Calculated properties

r²SCAN+rVV10 gives Y4AgTe3 (space group Cmmm) an interband part of Im ε(ω) at a photon energy of 3 eV of 5.8 and an interband part of Im ε(ω) at a photon energy of 5 eV of 8.3.

r²SCAN gives RuAuAl2 (space group Cmmm) an interband part of Im ε(ω) at a photon energy of 0.5 eV of 32, an interband part of Im ε(ω) at a photon energy of 0.75 eV of 28, an interband part of Im ε(ω) at a photon energy of 1 eV of 18, an interband part of Im ε(ω) at a photon energy of 1.25 eV of 15, an interband part of Im ε(ω) at a photon energy of 1.5 eV of 15 and an interband part of Im ε(ω) at a photon energy of 2 eV of 9.5.

r²SCAN predicts that tetragonal Ru3HfSc2 (space group P4/mmm, #123) has an interband part of Im ε(ω) at a photon energy of 0.5 eV of 32, an interband part of Im ε(ω) at a photon energy of 0.75 eV of 11, an interband part of Im ε(ω) at a photon energy of 1 eV of 3.9, an interband part of Im ε(ω) at a photon energy of 1.25 eV of 2.9, an interband part of Im ε(ω) at a photon energy of 1.5 eV of 9.1 and an interband part of Im ε(ω) at a photon energy of 2 eV of 15.

r²SCAN predicts that tetragonal CuPtSc2 (space group P4/mmm, #123) has an interband part of Im ε(ω) at a photon energy of 3 eV of 5.2 and an interband part of Im ε(ω) at a photon energy of 5 eV of 12.

r²SCAN gives tetragonal Ru5Zr3B2 (space group P4/mbm, #127) an interband part of Im ε(ω) at a photon energy of 0.5 eV of 56, an interband part of Im ε(ω) at a photon energy of 0.75 eV of 36, an interband part of Im ε(ω) at a photon energy of 1 eV of 23, an interband part of Im ε(ω) at a photon energy of 1.25 eV of 17, an interband part of Im ε(ω) at a photon energy of 1.5 eV of 16 and an interband part of Im ε(ω) at a photon energy of 2 eV of 22.

r²SCAN predicts that rhombohedral Al6PdLa2Si4 (space group R-3m, #166) has an interband part of Im ε(ω) at a photon energy of 3 eV of 16 and an interband part of Im ε(ω) at a photon energy of 5 eV of 9.6.

r²SCAN predicts that tetragonal Ag8Te (space group I4/mmm, #139) has an interband part of Im ε(ω) at a photon energy of 3 eV of 8.1 and an interband part of Im ε(ω) at a photon energy of 5 eV of 4.4.

r²SCAN predicts that orthorhombic IrPd2Te2 (space group Ibam, #72) has an interband part of Im ε(ω) at a photon energy of 3 eV of 12 and an interband part of Im ε(ω) at a photon energy of 5 eV of 7.2.

r²SCAN gives tetragonal GaPt6Pd2 (space group P42/mnm, #136) an interband part of Im ε(ω) at a photon energy of 0.5 eV of 158, an interband part of Im ε(ω) at a photon energy of 0.75 eV of 76, an interband part of Im ε(ω) at a photon energy of 1 eV of 48, an interband part of Im ε(ω) at a photon energy of 1.25 eV of 36, an interband part of Im ε(ω) at a photon energy of 1.5 eV of 29 and an interband part of Im ε(ω) at a photon energy of 2 eV of 20.

r²SCAN predicts that Au5Zn3In (space group P63/mcm) has an interband part of Im ε(ω) at a photon energy of 3 eV of 7.6 and an interband part of Im ε(ω) at a photon energy of 5 eV of 3.5.

r²SCAN gives tetragonal Ga2Ru2CaB (space group P4/mmm, #123) an interband part of Im ε(ω) at a photon energy of 0.5 eV of 14, an interband part of Im ε(ω) at a photon energy of 0.75 eV of 23, an interband part of Im ε(ω) at a photon energy of 1 eV of 26, an interband part of Im ε(ω) at a photon energy of 1.25 eV of 16, an interband part of Im ε(ω) at a photon energy of 1.5 eV of 12 and an interband part of Im ε(ω) at a photon energy of 2 eV of 13.

r²SCAN gives monoclinic Au5Hf (space group C2/m, #12) an interband part of Im ε(ω) at a photon energy of 3 eV of 16 and an interband part of Im ε(ω) at a photon energy of 5 eV of 7.9.

r²SCAN gives Mo2Pd5Pt5 (space group C2/m) an interband part of Im ε(ω) at a photon energy of 3 eV of 20 and an interband part of Im ε(ω) at a photon energy of 5 eV of 5.7.

r²SCAN predicts that orthorhombic Au2Pd3Ba8 (space group Cmmm, #65) has an interband part of Im ε(ω) at a photon energy of 3 eV of 7.5 and an interband part of Im ε(ω) at a photon energy of 5 eV of 5.4.

r²SCAN gives SrPd2Ge2 (space group I4/mmm) an interband part of Im ε(ω) at a photon energy of 3 eV of 9.8 and an interband part of Im ε(ω) at a photon energy of 5 eV of 5.6.

r²SCAN predicts that monoclinic AlCuLa (space group P21/c, #14) has an interband part of Im ε(ω) at a photon energy of 0.5 eV of 82, an interband part of Im ε(ω) at a photon energy of 0.75 eV of 47, an interband part of Im ε(ω) at a photon energy of 1 eV of 35, an interband part of Im ε(ω) at a photon energy of 1.25 eV of 27, an interband part of Im ε(ω) at a photon energy of 1.5 eV of 24 and an interband part of Im ε(ω) at a photon energy of 2 eV of 18.

r²SCAN predicts that orthorhombic PtW (space group Pmma, #51) has an interband part of Im ε(ω) at a photon energy of 3 eV of 26 and an interband part of Im ε(ω) at a photon energy of 5 eV of 15.

r²SCAN gives Ca3Cu4Sb4 (space group P-3m1) an interband part of Im ε(ω) at a photon energy of 3 eV of 12 and an interband part of Im ε(ω) at a photon energy of 5 eV of 8.2.

r²SCAN gives tetragonal Zn2Pd9Mg (space group P4/mmm, #123) an interband part of Im ε(ω) at a photon energy of 0.5 eV of 108, an interband part of Im ε(ω) at a photon energy of 0.75 eV of 52, an interband part of Im ε(ω) at a photon energy of 1 eV of 23, an interband part of Im ε(ω) at a photon energy of 1.25 eV of 17, an interband part of Im ε(ω) at a photon energy of 1.5 eV of 17 and an interband part of Im ε(ω) at a photon energy of 2 eV of 17.

r²SCAN predicts that Sc5As4S (space group I4/m) has an interband part of Im ε(ω) at a photon energy of 3 eV of 11 and an interband part of Im ε(ω) at a photon energy of 5 eV of 8.4.

r²SCAN predicts that hexagonal Al3Ni2Sc (space group P6/mmm, #191) has an interband part of Im ε(ω) at a photon energy of 0.5 eV of 93, an interband part of Im ε(ω) at a photon energy of 0.75 eV of 53, an interband part of Im ε(ω) at a photon energy of 1 eV of 34, an interband part of Im ε(ω) at a photon energy of 1.25 eV of 20, an interband part of Im ε(ω) at a photon energy of 1.5 eV of 13 and an interband part of Im ε(ω) at a photon energy of 2 eV of 13.

r²SCAN predicts that hexagonal GaZn2Pt (space group P63/mmc, #194) has an interband part of Im ε(ω) at a photon energy of 3 eV of 18 and an interband part of Im ε(ω) at a photon energy of 5 eV of 6.0.

r²SCAN predicts that monoclinic Cu2Mg2Y (space group P21/m, #11) has an interband part of Im ε(ω) at a photon energy of 3 eV of 8.3 and an interband part of Im ε(ω) at a photon energy of 5 eV of 5.2.

r²SCAN gives orthorhombic Sn3Au2Ba2 (space group Cmcm, #63) an interband part of Im ε(ω) at a photon energy of 3 eV of 12 and an interband part of Im ε(ω) at a photon energy of 5 eV of 5.8.